Simulation summary

compound, system, method, remark, anharmonic wavenumber (Morse estimate) [cm-1]
α-cristobalite SiO2(101) with 4.9 single silanols per nm², "band of the O-H stretch of weakly hydrogen-bonded OH bonded to Si (the higher in wavenumber of 2 such; one mode per cell) at the reacting site before the step O-SiMe3* + Sn(NMe2)4 → O-Sn(NMe2)3* + SiMe3(NMe2) (earlier: SiMe3(NMe2) binds at O-H and loses NMe2 as HNMe2), 1.6 nm² cell", r²SCAN+rVV10, such values missed their lab check in r2SCAN+rVV10; rough for a hydrogen-bonded group, 3566
p(2×2)-O on Ir(111) at a quarter monolayer in fcc hollows, "band of the O-H stretch of weakly hydrogen-bonded OH bonded to two Ir (one mode per cell) at the reacting site after the step RuCp2 → C10H9Ru* + H* (RuCp2 dissociates at a C-H bond of a ring), 1.0 nm² cell", r²SCAN+rVV10, such values missed their lab check in r2SCAN+rVV10; the product may have lower forms; rough for a hydrogen-bonded group, 2962